Calculated properties

Calculations on Ag2Cu7 (I4/mmm) with DFT (PBEsol) (remark: without LO-TO splitting) yield a highest Γ-point phonon frequency of 252 cm^-1.